Calculated properties

bare Mo(110) against SiOCH (modelled by methylated amorphous SiO2 with 2.8 Si-CH3 and 1.4 OH per nm²), initial uptake of tricarbonyl(trimethylenemethane)ruthenium after the inhibitor bis(dimethylamino)dimethylsilane (100 Pa; a layer with a one-molecule gap in each cell wherever it stays, which leaves SiOCH with none), at 10 Pa precursor by transition-state theory on rev-vdW-DF2//r2SCAN+rVV10 (no better than guessing on published processes) (remark: this method missed its lab check on sticking probabilities; first steps on ideal surfaces, not a film's selectivity; one patch of a glass that a learned potential made; the slab may have a lower form; this approach missed its lab check on selectivity; uptake on Mo(110) may be too high; uptake on SiOCH may be too low) -> log10(R_Mo(110)/R_SiOCH) for uptake at 150 °C 11.3